Calculations on an O atom (bonded to 1 In, 1 Ga and 1 Zn; to 2 In, 1 Ga and 1 Zn without the defect; 2.02 Å from the defect) at an O vacancy (charge +2; the missing O was bonded to 2 In, 1 Ga and 1 Zn; nearest metals In at 2.0 Å, Zn at 2.1 Å, Ga at 2.3 Å, In at 2.8 Å and In at 2.8 Å) in a-InGaZnO4 cooled at a rate of 3 × 10¹² K/s with HSE06 on r²SCAN geometries (remark: such values missed their lab check; a learned potential made the glass; includes a lasting rearrangement of the glass) yield a C_Q(¹⁷O) of -2.60 MHz.